[r2SCAN+rVV10] FeV2Se4 (space group I4_1md, tetragonal): density = 5.41 g/cm³, energy above competing phases = 52 meV/atom, cohesive energy = 4.43 eV/atom
[r2SCAN+U] CsNiO2 (space group C2/c, monoclinic): density = 4.20 g/cm³, energy above competing phases = 10 meV/atom
[r²SCAN] KCuF4 (space group P2_1/c, monoclinic): density = 3.65 g/cm³, energy above competing phases = 6 meV/atom, cohesive energy = 3.57 eV/atom
[r2SCAN+U] RaThTi2O6 (space group P2_1, monoclinic): density = 8.11 g/cm³, energy above competing phases = 29 meV/atom